First-principles data

[DFT-r2SCAN] K₂CeCu₂S₄ (C2/m, monoclinic): barycentre of the filled part of the Cu 3d band referenced to the valence band edge Ev = -2.06 eV, 3p-projected electron count per S site in the occupied bands = 4.9, barycentre of the filled part of the S 3p band referenced to the valence band edge Ev = -3.07 eV